Computed values

Calculations on Ra3MnO5 (space group I4/mcm) with r²SCAN+U yield an electron density of states mass of 31 m_e, an effective density of conduction states at 300 K of 4.4e+21 per cm³, a distance to the next conduction band of its spin of 0.00 eV, a hole mass of 2.5 m_e, a hole density of states mass of 2.9 m_e and an effective density of valence states at 300 K of 1.3e+20 per cm³.
Calculations on Na5SbS4Cl2 (space group Amm2) with r²SCAN+rVV10 yield a calculated least direct gap of 2.70 eV and a calculated band gap with spin-orbit coupling of 2.61 eV.
Calculations on CsTlCuF6 (space group Imma) with r2SCAN yield a calculated band gap of 0.7 eV.
With r2SCAN, we obtain for Ba2Al7Sn (space group P-4m2) a field gradient Vzz (Ba) of 2.80 ×10²¹ V/m², a field gradient's asymmetry (Ba) of 0.59, a quadrupole coupling size (Ba) of 16.0 MHz, a highest NQR line (Ba) of 8.43 MHz, a field gradient Vzz (Sn) of -14.3 ×10²¹ V/m² and a field gradient's asymmetry (Sn) of 0.00.